- ScAlAs2 (P3m1): DFT-LDA compression modulus 66 GPa
- NbWReS6, sheet: DFT (PBE) VBM depth below vacuum 5.73 eV
- TiMoRh3Co3 (P4mm, #99), under biaxial strain of -0.8% in the (001) plane: DFT-LDA DOS within ~0.2 eV of E_F 0.799 states/eV per atom
- B2 MgSc, +2% axial strain in the [110] direction: DFT (PBEsol) mean atomic volume 22.8 A^3/atom